Simulation summary

A Co interstitial in hexagonal GaN (charge +2, spin 3/2, about C3v symmetry, nucleus: Ga with 4 N at 1.94 to 1.98 Å, 3.82 Å from the atom with the most spin, mean of 3 alike) was studied in PBEsol on HSE06 geometries, where its nuclear quadrupole coupling constant (NQCC) of gallium-69 equals 8.27 MHz and its atomic spin population (Voronoi partitioning) equals 0.003 electrons.